When the reaction C-H* + RuO4 → C-(RuO4·H)* at a full inhibitor layer of HCOOH (bound by HCOOH + OH* → CHO2* + H2O; 1.4 per nm²) on methyl-terminated amorphous SiO$_2$ with residual OH (2.8 Si-CH$_3$ and 1.4 OH per nm²), a model of SiOCH (1.45 nm² surface unit cell) is calculated with HSE06-D3(BJ)//r2SCAN+rVV10 (remark: not checked against measurements; one patch of a glass that a learned potential made; the slab may have a lower form), the ΔE$_{TS}$ (vs. separated reactants) is 0.65 eV, the activation energy from the adsorbed state is 1.25 eV, the ΔE‡ shift of the TS level by the inhibitor (inhibited − uninhibited, best site on each) is 0.06 eV and the reaction energy to the adsorbed products, relative to the separated reactants is -2.01 eV.
We ran r2SCAN+rVV10 on the reaction Hf(NO3)4 → HfN4O12* (with its ring open) at a full inhibitor layer of aniline (bound by aniline → C6H6N* + ½ H2; 1.9 per nm²), less one molecule per cell, on bare (0001) face of ruthenium (1.57 nm² surface unit cell) (remark: not checked against measurements; from a constrained structure, not a true saddle) and found that its ΔE$_{TS}$ (vs. separated reactants) is -4.06 eV.